Calculated properties

Crystal & Case & Method & Remark & Result \\
\hline
adsorbed SiH$_{2}$I$_{2}$ on TMS-capped α-cristobalite SiO$_{2}$(101), 2.4 O-TMS/nm² and 2.4 OH/nm² & non-dissociative adsorption, θ = 0.61 nm⁻² & r2SCAN+rVV10 & one of several forms of this termination & net QTAIM charge of the adsorbate 0.05 e; adsorption-induced change in vacuum level, ΔE$_{vac}$ 0.01 eV \\
NH$_{3}$ adsorbed on NH-precovered Ru(0001) with 9.8 NH per nm² & lateral cell area: 1.02 nm² & rev-vdW-DF2 & the layer rearranges into a higher form than its reference, and a lower one may exist & net atoms-in-molecules (AIM) charge of the adsorbate 0.10 e; ΔWF on adsorption -0.36 eV; wavenumber of the stiffest harmonic adsorbate mode 3441 cm⁻¹ \\
SiH4 adsorbed on Ir(111) precovered with 7.8 Si per nm² & 1.03 nm² cell & rev-vdW-DF2 & - & net atoms-in-molecules (AIM) charge of the adsorbate -0.03 e; ΔWF on adsorption -0.04 eV; wavenumber of the stiffest harmonic adsorbate mode 2171 cm⁻¹ \\
HCl adsorbed on Al/Ni-terminated NiAl(110) precovered with 8.5 Cl per nm² & 0.94 nm² cell & rev-vdW-DF2 & - & net atoms-in-molecules (AIM) charge of the adsorbate -0.01 e; ΔWF on adsorption 0.38 eV; wavenumber of the stiffest harmonic adsorbate mode 2764 cm⁻¹ \\